Relaxed structures from a DFT study of Tc on Al's site in Al2O3 (R-3c)

They can include metastable forms and reference structures, such as a clean host or a free molecule. Learned potentials proposed many of the starting structures, and made any amorphous part.

A periodic cell (Al75O114Tc, net moment 2 μB), relaxed in HSE06:
190
Lattice="4.7596 10.9917 -4.3321 7.1393 -9.6178 -4.3321 -11.8989 -1.374 -4.3321" pbc="T T T"
Al 0.004 0.015 -11.14
Al 0.005 -2.769 -10.611
Al -2.408 1.386 -10.611
Al 2.405 1.389 -10.617
O -0.923 -4.125 -9.751
O -3.116 -2.866 -9.75
O 1.651 -2.865 -9.751
O -0.774 -1.291 -9.804
O -3.307 0.002 -9.751
O 1.538 -0.034 -9.836
O -0.745 1.34 -9.834
O 4.039 1.264 -9.753
O -3.117 2.867 -9.753
O 1.654 2.858 -9.752
O -0.928 4.138 -9.754
O -3.109 -5.384 -9.749
O 4.047 -1.268 -9.749
O 6.22 0 -9.749
O -3.111 5.387 -9.748
Al -4.76 -5.495 -8.909
Al -0.001 -5.497 -8.903
Al -2.418 -1.385 -8.889
Al 2.405 -1.397 -8.899
Al 7.14 -1.375 -8.908
Al 4.763 2.746 -8.904
Al -4.763 2.751 -8.903
Al 0 2.787 -8.913
Al -2.38 6.871 -8.908
Tc 0.021 0.006 -8.46
Al -4.764 -8.236 -8.436
Al -2.381 -4.125 -8.426
Al 2.381 -4.129 -8.419
Al -4.767 0.003 -8.421
Al 4.763 -0.002 -8.428
Al 9.517 -0.004 -8.433
Al -2.385 4.125 -8.427
Al 2.385 4.124 -8.422
Al -4.753 8.246 -8.432
O -3.829 -9.61 -7.611
O -6.423 -8.345 -7.604
O -1.65 -8.35 -7.586
O -4.033 -6.758 -7.585
O 0.728 -6.765 -7.579
O -6.216 -5.494 -7.586
O -1.459 -5.497 -7.583
O 3.305 -5.501 -7.583
O 0.729 -4.254 -7.576
O -4.033 -4.237 -7.583
O 5.496 -4.241 -7.583
O 3.148 -2.661 -7.586
O -6.419 -2.639 -7.583
O -1.656 -2.639 -7.585
O 7.868 -2.636 -7.585
O -3.876 -1.393 -7.587
O 5.687 -1.374 -7.583
O 10.441 -1.381 -7.594
O -6.416 -0.111 -7.583
O 3.109 -0.116 -7.587
O 7.87 -0.112 -7.584
O -4.05 1.496 -7.579
O 5.489 1.484 -7.583
O 10.244 1.489 -7.603
O -1.454 2.748 -7.591
O 8.057 2.745 -7.585
O -6.223 2.753 -7.58
O 3.315 2.754 -7.578
O -4.032 4.012 -7.582
O 0.729 4.04 -7.588
O 5.493 4.011 -7.58
O -6.407 5.608 -7.585
O -1.653 5.609 -7.584
O 3.11 5.609 -7.582
O -3.837 6.873 -7.583
O 0.924 6.876 -7.583
O -6.413 8.13 -7.601
O -1.649 8.129 -7.585
O -4.016 9.736 -7.604
O 1.003 -1.503 -7.531
O -1.79 -0.124 -7.532
O 0.786 1.589 -7.536
Al -7.14 -6.864 -6.745
Al -2.383 -6.865 -6.74
Al 2.38 -6.872 -6.739
Al -4.773 -2.754 -6.74
Al -0.011 -2.777 -6.723
Al 4.775 -2.757 -6.741
Al 9.516 -2.748 -6.742
Al -7.141 1.376 -6.739
Al -2.402 1.392 -6.73
Al 2.416 1.377 -6.718
Al 7.136 1.368 -6.739
Al -4.754 5.496 -6.738
Al 0 5.507 -6.742
Al 4.76 5.496 -6.738
Al -2.375 9.614 -6.744
Al 2.38 -9.618 -6.258
Al -4.759 -5.49 -6.264
Al 0.003 -5.506 -6.257
Al 4.76 -5.499 -6.26
Al -7.141 -1.373 -6.259
Al 7.137 -1.374 -6.262
Al -9.518 2.75 -6.259
Al -4.769 2.751 -6.257
Al 4.768 2.755 -6.258
Al -2.376 6.866 -6.261
Al 2.381 6.871 -6.26
Al 7.138 6.869 -6.256
Al -2.398 -1.369 -6.244
Al 2.388 -1.402 -6.245
Al 0.01 2.764 -6.245
O 4.03 -9.73 -5.422
O 1.652 -8.134 -5.413
O 6.411 -8.131 -5.426
O -0.922 -6.872 -5.414
O 3.835 -6.872 -5.421
O -3.108 -5.607 -5.42
O 1.652 -5.615 -5.413
O 6.413 -5.607 -5.422
O -5.49 -4.009 -5.419
O -0.73 -4.019 -5.415
O 4.036 -4.017 -5.412
O 1.465 -2.769 -5.386
O -8.062 -2.749 -5.42
O -3.307 -2.749 -5.414
O 6.218 -2.749 -5.419
O -10.248 -1.486 -5.425
O -5.495 -1.487 -5.413
O -0.728 -1.491 -5.42
O 4.035 -1.491 -5.414
O -7.868 0.115 -5.422
O -3.127 0.116 -5.391
O 1.656 0.109 -5.423
O 6.406 0.112 -5.421
O -10.441 1.377 -5.425
O -5.687 1.376 -5.414
O -0.924 1.375 -5.425
O 3.844 1.376 -5.415
O -7.869 2.638 -5.414
O -3.113 2.639 -5.418
O 1.662 2.646 -5.396
O 6.41 2.638 -5.415
O -5.489 4.233 -5.414
O -0.728 4.238 -5.416
O 4.034 4.237 -5.415
O -3.3 5.492 -5.421
O 1.46 5.499 -5.415
O 6.216 5.497 -5.412
O -0.726 6.758 -5.418
O 4.031 6.758 -5.418
O 1.651 8.356 -5.419
O 6.411 8.356 -5.42
O 3.836 9.618 -5.424
Al 4.76 -8.243 -4.588
Al -2.381 -4.122 -4.573
Al 2.385 -4.133 -4.566
Al -9.518 0.002 -4.591
Al -4.769 0 -4.567
Al 0.001 -0.002 -4.586
Al 4.76 -0.003 -4.572
Al -2.379 4.122 -4.573
Al 2.385 4.128 -4.569
Al 4.759 8.245 -4.587
Al 2.379 -6.872 -4.094
Al 0.008 -2.752 -4.087
Al 4.757 -2.751 -4.094
Al -4.76 -2.745 -4.094
Al -7.139 1.375 -4.094
Al -2.385 1.369 -4.09
Al 2.379 1.379 -4.086
Al 0.004 5.496 -4.095
Al 4.76 5.498 -4.093
O 3.107 -5.386 -3.25
O -1.649 -2.86 -3.252
O 0.73 -1.261 -3.253
O -6.217 0 -3.251
O -1.456 -0.002 -3.255
O 3.3 0.001 -3.253
O 0.727 1.262 -3.256
O -1.651 2.856 -3.255
O 0.924 4.125 -3.25
O 3.109 5.386 -3.25
O 0.922 -4.127 -3.241
O 3.111 -2.864 -3.246
O -4.035 -1.264 -3.247
O -4.034 1.263 -3.244
O 3.111 2.863 -3.246
Al -2.381 -1.374 -2.413
Al 2.381 -1.376 -2.412
Al 0.001 2.749 -2.415
Al 0 0 -1.938

A periodic cell (Al75O114Tc, charge -1, net moment 1 μB), relaxed in HSE06:
190
Lattice="4.7596 10.9917 -4.3321 7.1393 -9.6178 -4.3321 -11.8989 -1.374 -4.3321" pbc="T T T"
Al -0.002 -0.001 -11.087
Al -0.002 -2.752 -10.598
Al -2.375 1.374 -10.598
Al 2.382 1.372 -10.594
O -3.116 -5.39 -9.756
O -0.919 -4.147 -9.787
O -3.107 -2.867 -9.785
O 1.648 -2.859 -9.751
O -0.723 -1.258 -9.785
O -3.309 0.002 -9.785
O 1.467 -0.004 -9.756
O 6.216 0.003 -9.752
O -0.708 1.277 -9.787
O -3.107 2.856 -9.751
O 4.031 -1.259 -9.75
O 4.031 1.263 -9.75
O 1.654 2.851 -9.75
O -0.925 4.119 -9.75
O -3.118 5.372 -9.745
Al -4.764 -5.497 -8.902
Al 0 -5.493 -8.909
Al -2.379 -1.374 -8.935
Al 2.383 -1.378 -8.902
Al 7.139 -1.375 -8.913
Al -0.002 2.746 -8.909
Al 4.758 2.749 -8.907
Al -4.758 2.752 -8.902
Al -2.396 6.859 -8.906
Al -2.385 -4.146 -8.45
Al -4.777 0.016 -8.45
Al 0.024 0.007 -8.45
Al -4.758 -8.245 -8.427
Al 2.375 -4.119 -8.419
Al 4.76 0.001 -8.427
Al 9.519 0 -8.443
Al -2.379 4.115 -8.419
Al 2.376 4.115 -8.427
Al -4.76 8.247 -8.424
O -1.588 -2.707 -7.702
O -3.929 -1.394 -7.702
O -1.621 -0.022 -7.702
O -3.831 -9.62 -7.591
O -6.411 -8.355 -7.589
O -1.651 -8.357 -7.583
O -4.032 -6.764 -7.583
O 0.726 -6.755 -7.581
O -6.218 -5.503 -7.588
O -1.46 -5.51 -7.592
O 3.301 -5.484 -7.572
O -4.032 -4.243 -7.588
O 0.731 -4.237 -7.582
O 5.491 -4.231 -7.582
O -6.414 -2.636 -7.582
O 3.116 -2.634 -7.588
O 7.867 -2.638 -7.592
O 0.932 -1.371 -7.588
O 5.682 -1.376 -7.589
O 10.443 -1.375 -7.6
O -6.421 -0.102 -7.592
O 3.115 -0.111 -7.583
O 7.867 -0.113 -7.6
O -4.038 1.492 -7.588
O 0.743 1.49 -7.592
O 5.488 1.491 -7.591
O 10.249 1.487 -7.6
O 3.304 2.748 -7.583
O 8.061 2.75 -7.592
O -6.221 2.752 -7.583
O -1.456 2.75 -7.582
O -4.036 4.015 -7.588
O 0.728 4.005 -7.581
O 5.487 4.013 -7.581
O -6.409 5.608 -7.589
O -1.661 5.6 -7.571
O 3.109 5.599 -7.583
O -3.841 6.871 -7.582
O -6.408 8.131 -7.592
O -1.657 8.127 -7.577
O -4.027 9.729 -7.58
O 0.911 6.844 -7.539
Al 9.519 -2.746 -6.755
Al 7.142 1.373 -6.755
Al -7.138 -6.872 -6.738
Al -2.383 -6.872 -6.738
Al 2.374 -6.858 -6.73
Al -4.736 -2.739 -6.73
Al -0.019 -2.733 -6.73
Al 4.761 -2.746 -6.738
Al -2.383 1.35 -6.73
Al -7.139 1.378 -6.738
Al 2.384 1.372 -6.738
Al -4.761 5.495 -6.738
Al -0.007 5.484 -6.73
Al 4.758 5.497 -6.74
Al -2.377 9.618 -6.74
Al 2.383 -9.608 -6.262
Al -4.763 -5.489 -6.252
Al -0.001 -5.49 -6.264
Al 4.763 -5.496 -6.259
Al -7.133 -1.376 -6.264
Tc -2.38 -1.374 -6.286
Al 2.376 -1.381 -6.252
Al 7.137 -1.37 -6.266
Al -9.522 2.747 -6.262
Al -4.751 2.748 -6.252
Al -0.004 2.743 -6.264
Al 4.761 2.75 -6.262
Al -2.381 6.872 -6.259
Al 2.37 6.867 -6.262
Al 7.138 6.867 -6.259
O 6.388 0.121 -5.455
O 4.033 -9.729 -5.422
O 1.646 -8.131 -5.406
O 6.414 -8.133 -5.42
O -0.92 -6.872 -5.419
O 3.839 -6.863 -5.41
O -3.109 -5.634 -5.412
O 1.652 -5.614 -5.412
O 6.414 -5.609 -5.417
O -5.545 -4.042 -5.419
O -0.724 -4.018 -5.418
O 4.047 -4.013 -5.413
O 1.514 -2.782 -5.419
O -8.066 -2.746 -5.412
O 6.22 -2.745 -5.419
O -10.243 -1.482 -5.406
O -5.497 -1.486 -5.418
O 4.035 -1.487 -5.418
O -7.87 0.111 -5.419
O 1.675 0.124 -5.412
O -10.44 1.373 -5.418
O -5.704 1.388 -5.412
O -0.918 1.382 -5.418
O 3.844 1.38 -5.418
O -7.877 2.638 -5.418
O 1.652 2.638 -5.419
O 6.41 2.645 -5.424
O -3.107 2.701 -5.419
O -5.489 4.237 -5.418
O -0.724 4.236 -5.412
O 4.03 4.233 -5.418
O -3.307 5.51 -5.413
O 1.46 5.49 -5.406
O 6.215 5.494 -5.417
O -0.736 6.756 -5.41
O 4.029 6.755 -5.42
O 1.65 8.357 -5.422
O 6.416 8.35 -5.41
O 3.837 9.615 -5.422
O -3.414 -2.907 -5.347
O -0.535 -1.504 -5.347
O -3.189 0.288 -5.347
Al 4.76 -8.243 -4.581
Al -2.371 -4.139 -4.571
Al 2.397 -4.131 -4.574
Al -9.516 0.001 -4.575
Al -4.778 0.001 -4.571
Al 0.011 0.015 -4.571
Al 4.763 -0.002 -4.577
Al -2.38 4.141 -4.574
Al 2.38 4.119 -4.575
Al 4.761 8.243 -4.581
Al 2.378 -6.872 -4.092
Al -4.765 -2.779 -4.085
Al 0.03 -2.738 -4.085
Al 4.765 -2.745 -4.087
Al -7.142 1.381 -4.095
Al -2.403 1.394 -4.085
Al 2.388 1.373 -4.095
Al 0.003 5.495 -4.092
Al 4.759 5.495 -4.095
O -1.648 -2.867 -3.254
O -4.038 -1.261 -3.254
O -6.224 0.004 -3.25
O -1.452 0.006 -3.254
O 0.736 1.266 -3.25
O 3.108 2.861 -3.251
O 3.105 5.38 -3.259
O 3.11 -5.388 -3.25
O 0.929 -4.125 -3.245
O 3.12 -2.865 -3.239
O 0.757 -1.26 -3.207
O 3.307 0.001 -3.249
O -4.047 1.285 -3.207
O -1.651 2.867 -3.245
O 0.921 4.119 -3.248
Al -2.379 -1.374 -2.432
Al 2.394 -1.375 -2.398
Al 0 2.745 -2.408
Al 0.008 -0.008 -1.93
